{"compound": "a free-standing (101) film of 10 cation layers cut from polar orthorhombic (Pca21) Hf0.5Zr0.5O2", "system": "polar axis c, Hf and Zr in alternate planes, bare", "method": "one-shot HSE06 on r²SCAN+rVV10 orbitals and geometries", "remark": "not checked against measurements; includes the effect of the field from its faces' net charge", "surface excess energy per unit area relative to the parent crystal, averaged over both sides [J/m^2]": 1.851, "relative energy ΔE referenced to monoclinic P21/c bulk [meV per cation]": 491.4}